{"compound": "Nb15Al3Sn2", "space_group": "P2/m", "system": "(110) surface", "method": "DFT (r2SCAN)", "surface energy σ [J/m^2]": 2.22}
{"compound": "CrIrSi2", "space_group": "No. 11", "method": "DFT (r2SCAN)", "maximum local moment m_max [Bohr magnetons]": 2.16, "saturation magnetization [T]": 0.00, "magnitude of the spin polarization at the Fermi level [%]": 0.00, "energy by which FM order is favored over the best competing order [meV per magnetic atom]": -107}
{"compound": "TiMo6Se8", "space_group": "No. 2", "system": "start: HSE06", "method": "G0W0 from HSE06", "minimum direct G0W0 band gap (HSE06 starting point) [eV]": 0.30, "difference between the lowest direct and fundamental band gaps (E_dir − Eg) from G₀W₀ on top of HSE06 [eV]": 0.09}
{"compound": "MnFeSe2I", "space_group": "C2/m", "method": "r2SCAN+rVV10", "heat of formation [eV atom⁻¹]": -0.57}
{"compound": "Li22Co11O20F4", "space_group": "C2", "method": "r2SCAN+U", "remark": "the magnetic order is undecided", "net magnetization [μB/atom]": 0.58}
{"compound": "MnFeCo(0001) surface", "space_group": "No. 164", "method": "DFT (r2SCAN)", "E_vac − EF [eV]": 3.70}
{"compound": "MnFe6In4SnO18", "space_group": "No. 149", "system": "double counting: following, kelvin: 600", "method": "PBEsol+DMFT at 600 K, paramagnetic", "energy gap from paramagnetic DMFT [eV]": 2.7, "maximum single-axis long-lived local moment of the paramagnetic phase from DMFT [Bohr magnetons]": 4.85, "maximum DMFT instantaneous local moment √⟨m_z²⟩ [Bohr magnetons]": 4.87}
{"compound": "α-PbO2-type GeO2", "space_group": "Pbcn", "method": "DD-RSH-CAM with spin-orbit coupling", "theoretical band gap [eV]": 5.24, "measured": "GeO2 (rutile, P42/mnm): optical gap 5.35 eV (direct-allowed transition)"}
{"compound": "Ca2YP", "space_group": "Pnma", "method": "DFT (r2SCAN)", "net magnetization [μB/atom]": 0.00}
{"compound": "CaPt3P2F2", "space_group": "No. 12", "system": "ISPIN = 1", "method": "DFT (r2SCAN)", "density [g/cm³]": 9.81, "atomization energy per atom [eV atom⁻¹]": 5.31, "density of states at the Fermi energy [per eV per atom]": 0.22}
{"compound": "LaNiB", "space_group": "No. 62", "method": "DFT (r2SCAN)", "volume [Å^3/atom]": 17.1}
{"compound": "TiWF6", "space_group": "No. 2", "method": "DFT (r2SCAN)", "density [g/cm³]": 5.19, "energy above the convex hull of competing phases [meV/atom]": 179, "atomization energy per atom [eV atom⁻¹]": 5.17}
{"compound": "Cu2InGaS4", "space_group": "No. 82", "method": "DFT (r2SCAN)", "volume [Å^3/atom]": 19.9}
{"compound": "Ti8Fe16AlSi7", "space_group": "No. 225", "method": "DFT (r2SCAN)", "volume [Å^3/atom]": 11.3}
{"compound": "lead zirconate titanate 50/50", "space_group": "No. 99", "method": "DFT (r2SCAN)", "net magnetization [μB/atom]": 0.00}
{"compound": "NiAl3SiN5", "space_group": "No. 17", "method": "DFT (r2SCAN)", "heat of formation [eV atom⁻¹]": -1.20}
{"compound": "K3TlAg4F16", "space_group": "No. 89", "method": "DFT (r2SCAN)", "heat of formation [eV atom⁻¹]": -1.86}
{"compound": "Ge3MoO8", "space_group": "C2/m", "method": "DFT (r2SCAN)", "G-modulus [GPa]": 112, "E [GPa]": 292}
{"compound": "Hf3MoN6", "space_group": "P21/c", "method": "DFT (r2SCAN)", "density [g/cm³]": 11.24, "energy above the convex hull of competing phases [meV/atom]": 161, "atomization energy per atom [eV atom⁻¹]": 6.63, "density of states at the Fermi energy [per eV per atom]": 0.07}
{"compound": "Ti2CuSn", "space_group": "No. 129", "method": "DFT (r2SCAN)", "volume [Å^3/atom]": 16.5}
{"compound": "Mn2InTiTe5", "space_group": "No. 123", "method": "r2SCAN+rVV10", "density [g/cm³]": 6.07, "energy above the convex hull of competing phases [meV/atom]": 323, "atomization energy per atom [eV atom⁻¹]": 3.30, "density of states at the Fermi energy [per eV per atom]": 0.45}
{"compound": "MgZrN2", "space_group": "No. 141", "method": "hybrid DFT (HSE06)", "theoretical band gap [eV]": 1.60}
{"compound": "CuMn(CO3)2", "space_group": "No. 14", "method": "G0W0 from HSE06", "smallest direct QP gap between same-spin bands from one-shot GW on HSE06 [eV]": 4.56, "exchange splitting of the conduction band minimum from G0W0 on top of HSE06 [eV]": 0.00, "QP energy gap Eg from HSE06-based G0W0 [eV]": 4.48, "VBM spin splitting (G0W0, HSE06 starting point) [eV]": 0.00}
{"compound": "BaYCuTe3", "space_group": "No. 63", "method": "r2SCAN+rVV10", "density [g/cm³]": 6.03, "energy above the convex hull of competing phases [meV/atom]": -34, "atomization energy per atom [eV atom⁻¹]": 4.52}
{"compound": "AgPtAuO2", "space_group": "No. 10", "method": "DFT (r2SCAN)", "heat of formation [eV atom⁻¹]": -0.21}
{"compound": "FeScTaO5", "space_group": "No. 2", "method": "r2SCAN+U", "density [g/cm³]": 6.33, "energy above the convex hull of competing phases [meV/atom]": 21}
{"compound": "La3CoC3", "space_group": "P4/mmm", "method": "DFT (PBEsol)", "bulk modulus B [GPa]": 95}
{"compound": "GaAl4N5", "space_group": "Cc", "method": "DFT (r2SCAN)", "theoretical band gap [eV]": 4.29}
{"compound": "TiMnRuGa", "space_group": "No. 216", "method": "r2SCAN+rVV10", "maximum local moment m_max [Bohr magnetons]": 3.26, "saturation magnetization [T]": 0.00, "magnitude of the spin polarization at the Fermi level [%]": 0.00, "energy by which FM order is favored over the best competing order [meV per magnetic atom]": -39}
{"compound": "BNO4", "space_group": "No. 4", "method": "hybrid DFT (HSE06)", "theoretical Eg^dir [eV]": 4.19}
{"compound": "FeNi3Ge4", "space_group": "No. 6", "method": "DFT (PBEsol)", "density [g/cm³]": 8.33, "energy above the convex hull of competing phases [meV/atom]": 8, "density of states at the Fermi energy [per eV per atom]": 0.37}
{"compound": "KIn4GeSb3", "space_group": "P-43m", "method": "a learned potential, on a structure that the potential relaxed and DFT didn't", "MLIP-relaxed volume (no DFT relaxation) [Å^3/atom]": 31.65, "MLFF formation energy E_form of the MLFF-optimised structure without DFT re-optimisation [eV atom⁻¹]": -0.121, "energy relative to competing phases from a machine-learning potential, on a geometry optimized with the potential but not with DFT [meV/atom]": 112}